Calculated properties

DD-PBE0 on HSE06 geometries gives Ru(i) in monoclinic HfO2 (charge +2, spin 1, about Ci symmetry, nucleus: O with 4 Hf at 2.18 to 2.29 Å, 2.64 Å from the atom with the most spin, mean of 2 alike) (remark: the ground state is unsure; the sign means little, as η is near 1) a ¹⁷O quadrupole coupling constant of 1.34 MHz. r²SCAN + Landauer transport predicts that the bcc Mo(110) / 4 atomic planes of bcc Ta(110) / fcc Cu(111) junction (listed from the bottom up, matched at 7:7:9 surface cells, strained by up to 3.9%, each crystal's close-packed rows turned from the last one's by 0° then 6°) (remark: this method missed its lab check on sharp joins of pure metals; an idealized interface) has an area-normalized resistance of 2.12 fΩ m², an average probability that an electron coming from the lower Mo is reflected of 70.9 %, a mean electron reflectivity seen from the upper Cu of 70.1 % and a conductance per area from the Landauer formula of 0.3329 ×10¹⁵ S/m². B3LYP-D4/C-PCM gives the second intermediate in the aqueous cleavage of the Si-O bond of Si(OH)3-OH by H2O2 (keeping its O-O bond) (3 further explicit waters, etchant at 1 mol/L, associative path; at this point: adduct) a silicon–oxygen separation along the bond to the leaving group of 1.665 Å. transition-state theory on rev-vdW-DF2//r²SCAN+rVV10 predicts that the reaction O-H* + Ru(EtCp)2 → O-Ru(EtCp)* + EtCpH (Ru(EtCp)2 = bis(ethylcyclopentadienyl)ruthenium) at a full inhibitor layer of acetic acid (bound by AcOH + OH* → C2H3O2* + H2O; 5.7 per nm²), less one molecule per cell, on wurtzite-type CoO(0001) surface with a bridging OH coverage of 5.7 nm⁻² (model of the native oxide of Co) (supercell area 1.40 nm², p_gas = 10 Pa) (remark: not checked against measurements; from a constrained structure, not a true saddle; this method nearly closes the oxide's gap; with estimated vibrations) has a common logarithm of the forward reaction rate coefficient (per second, from the adsorbed state) at 250 °C of -18.6. collision-limit rate theory on r²SCAN-D4//ωB97X-D3(BJ) predicts that the gas-phase ligand-exchange reaction TaF5 + Al(CH3)2Cl → TaClF4 + Al(CH3)2F (remark: not checked against measurements; no saddle was found, and the real rate may be far lower; the pair may be trapped as a complex) has a log10 of an upper bound on the high-pressure-limit rate coefficient in cm³ molecule⁻¹ s⁻¹ at 100 °C of -10.3, a log10 of an upper bound on the high-pressure-limit rate coefficient in cm³ molecule⁻¹ s⁻¹ at 200 °C of -10.0, a log10 of an upper bound on the high-pressure-limit rate coefficient in cm³ molecule⁻¹ s⁻¹ at 300 °C of -9.9 and a log10 of an upper bound on the high-pressure-limit rate coefficient in cm³ molecule⁻¹ s⁻¹ at 400 °C of -9.8. RPBE//rev-vdW-DF2 gives ZrCl3 in P6_3/mcm, no. 193 (remark: not checked against measurements; has imaginary modes; open d shells are described poorly without a U) a formation energy from the elements of -1.70 eV/atom. As measured, ZrCl3 (phase not stated) has a formation enthalpy of -171 kcal/mol (298 K). transition-state theory on r²SCAN+rVV10 predicts that the reaction O-H* + MoCl5 → O-MoCl4* + HCl at a full inhibitor layer of trimethoxy(propyl)silane (bound by Si(nPr)(OMe)3 + H* → SiC5H13O2* + CH4O; 2.0 per nm²) on amorphous TiO2 with 4.1 OH per nm² (1.46 nm² cell, gas at 10 Pa) (remark: not checked against measurements; from a constrained structure, not a true saddle; one patch of a glass that a learned potential made; the separated products may be too high; with estimated vibrations) has a log10 of net reaction events per site per second at 250 °C, disregarding competing reactions of -3.3, a log10 of net reaction events per site per second at 400 °C, disregarding competing reactions of -2.9 and a log10 of net reaction events per site per second at 550 °C, disregarding competing reactions of -2.6. a mean-field microkinetic model on r²SCAN+rVV10//rev-vdW-DF2 (worse than guessing on published processes) gives thermal ALD of Rh on Rh(111) from [RhCl(CO)2]2, then O3 (doses: 10 Pa for 2 s then 100 Pa for 10 s, with 5 s purges) (remark: this model missed its lab check; the model has no sink for the precursor's carbon, so any that stays limits growth; the slab's lower magnetic state isn't used) a minimum temperature of the ALD window, scanned from 50 to 400 °C of 250 °C. ωB97M-V//ωB97X-D3(BJ) gives the gas-phase dissociation AlMe2I → AlMe2 + I (remark: not checked against measurements) a bond strength (BDE, 0 K) of 3.78 eV. r²SCAN-D4//ωB97X-D3(BJ) gives the gas-phase dissociative ionization e⁻ + Si(OMe)(OEt) → Si(OMe) + OEt⁺ (rearranged) + 2 e⁻ (remark: not checked against measurements) an E_th (thermochemical, 0 K) of 10.93 eV. r²SCAN+rVV10 predicts that atomic O adsorbed on hydroxylated MgO(111), with 13.1 bridging OH per nm² (surface coverage 1.09 /nm²) (remark: at best metastable, as a reacted form is lower in r2SCAN+rVV10) has an adsorbate net charge from Bader analysis of -0.59 e, a change in vacuum level on adsorption of 1.47 eV and an absolute Hirshfeld spin moment of the adsorbate of 0.00 μ_B. ωB97M-V/SMD//B3LYP-D4 predicts that the second transition state (TS2) for breaking the Si-N bond of the Si3N4 model cluster Si(OH)F2-NHSiH3 with HF2⁻(aq) (3 further explicit waters, etchant at 1 mol/L, associative path; at this point: H transfer) has a Si-N Wiberg bond order (bond to the leaving group) of 0.62, an IAO charge on the central Si atom of 1.98 e and an intrinsic atomic orbital (IAO) charge of the departing nitrogen of -1.09 e. B2GP-PLYP-D3(BJ)//ωB97X-D3(BJ) gives F atom elimination upon electron attachment to isolated SiF4(NH3) yielding SiF3(NH3)⁻ as fragments held weakly together (remark: not checked against measurements) an E_th (thermochemical, 0 K) of 4.64 eV. rev-vdW-DF2 gives the reaction Mo((CH3)3CNH)((CH3)3CN)(NH2)* → Mo((CH3)3CN)2(NH2)* + H* on Mo/N-terminated β-Mo2N(001) (remark: this method missed its lab check; the program warned about an electronic state; the barrier may be too low, as DFT didn't follow the whole path) an E_a from the adsorbed reactant of 0.79 eV. r²SCAN+rVV10 predicts that (0001)-oriented wurtzite AlN between shorted (110)-oriented molybdenum electrodes (film: 12 cation layers, single domain, electrodes: BCC Mo strained to film, interfaces: abrupt) (remark: not checked against measurements) has an out-of-plane polarisation at the film centre normalised to the bulk value of 101 %. ωB97M-V//ωB97X-D3(BJ) predicts that AlCl3⁻ formation from gaseous AlCl3(AsH3) by electron-induced dipolar dissociation with loss of AsH3⁺ (remark: not checked against measurements) has an E_th (thermochemical, 0 K) of 9.07 eV. binary-encounter-Bethe (BEB) theory on Hartree-Fock orbitals with an ωB97M-V threshold predicts that gaseous Si(allyl)H3 (name: (allyl)silane) (remark: not checked against measurements) has an electron-impact TICS at 70 eV of 11.5 Å², an electron-impact TICS at 100 eV of 11.0 Å², an electron-impact TICS at 200 eV of 8.52 Å², an electron-impact TICS at 500 eV of 4.88 Å² and an electron-impact TICS at 1000 eV of 2.93 Å². rev-vdW-DF2 gives an ordered monolayer of the alkyne C6H10 (R-C≡CH → RCC* + ½ H2, R = butyl) on pristine Ru(0001) (areal density 5.29 nm⁻², 1-molecule supercell) a total number of gauche linkages in the tails of 0 per cell, a number of adsorbate–surface bonds averaged over the molecules of 6 per molecule and a bond length ⟨r(C_mol–Ru_surf)⟩ of 2.15 Å. ωB97X-D3(BJ) gives the gas-phase reaction CH3CH2SH + cyclo[OSiH2OSiH2OSiH2OSiH2] → CH3CH2SSiH2OSiH2OSiH2OSiH2OH (second reactant: a molecular model of a siloxane ring of four Si; surface modeled: silica) an entropy of the singlet transition state relative to the separated reactants at 298 K and 1 bar of -193.2 J/(mol K) and a ΔZPE‡ (singlet, relative to separated reactants) of 0.9 kJ mol⁻¹. RPBE predicts that V_NiV_Si in NiSi2 in Fm-3m, no. 225 (remark: the same calculation in r2SCAN missed its lab check on diffusion in compounds; which defect holds an off-stoichiometry is unsure) has an effective formation energy at 300 °C and exact stoichiometry of 1.34 eV. PBEsol on rescaled r²SCAN geometries gives a free-standing (110) nanofilm (thickness 0.57 nm) of CuAl2 in I4/mcm, no. 140 (5-layer slab, Al-terminated on both sides, outermost Al–Al interlayer spacing 1.35 Å before relaxation) a DOS at E_F of 0.632 states/(eV atom). PBEsol on rescaled r²SCAN geometries predicts that the defect pair of ruthenium and off-center fluorine, each replacing one aluminum atom, in Al in Fm-3m, no. 225 (separated by 3.44 Å, their lattice sites by 4.88 Å, 2 host atoms adjacent to both, 3 Al around F, 108-site supercell) (remark: the same calculation in r2SCAN missed its lab check on indium's pairs in Cu and Ag; takes r2SCAN's k-mesh correction, which is too large for this functional; may include binding to the vacancy beside F; may not be converged with the k-mesh) has a binding energy E_b (positive values indicate an attractive interaction) of 0.172 eV. DD-PBE0 gives nitrogen substituting for oxygen in amorphous gallium zinc oxide with Ga:Zn = 1:2 (O site originally coordinated by four Zn atoms at 1.96, 1.97, 1.99 and 2.00 Å) (remark: a learned potential made the glass; not checked against measurements, and a related check on crystals missed; a single hole may be bound too weakly; one site in one model) an effective electron correlation energy (U) of 1.08 eV. r²SCAN+rVV10 gives the band of the antisymmetric N-H stretch of hydrogen-bonded NH2 bonded to Si (one mode per cell) at the reacting site after the step Mo(CO)6 → Mo(CO)5* + CO on β-Si3N4(0001) functionalized with NH2 at 6.0/nm² and NH at 6.0/nm² (1.5 nm² surface cell) (remark: the product may have lower forms) an average interatomic distance in the bonds that stretch of 1.010 Å, a Cartesian spring constant between the bonded atoms along the internuclear axis of 42.0 eV/Å² and a hydrogen-bond length from H to N or O of 2.22 Å.